First-principles data

r2SCAN (CP2K, on a learned potential's structure) run on Σ5(310) Cu GB co-doped with C (interstitial position 1 and open substitutional position) and O (interstitial position 2) finished: specific resistance = 2.335 fΩ m²
r2SCAN run on (10-13) GB in Ru with C and O interstitials at sites 1 and 2 respectively finished: ΔE_seg per defect = -0.85 eV, grain boundary excess energy = -0.42 J/m², GB excess volume = 0.726 Å